DFT results

Task: estimate the r2SCAN+U result for CoInF5 (space group C2/c).
Answer: distance between the nearest cobalt and fluorine atoms 1.99 angstrom and distance between the nearest indium and fluorine atoms 2.02 angstrom

Task: estimate the r2SCAN meta-GGA result for hexagonal Zr3Ni2CuAl3 (space group P-62m).
Answer: plasma energy ħω_p 2.76 eV, root mean square (RMS) electron velocity on the Fermi surface 3.14 ×10⁵ m/s, ρ·λ 22.7 ×10⁻¹⁶ Ω m², minimum plasma energy ħω_p 1.44 eV, maximum plasma energy ħω_p 4.33 eV and ρλ along the most favorable axis 9.96 ×10⁻¹⁶ Ω m²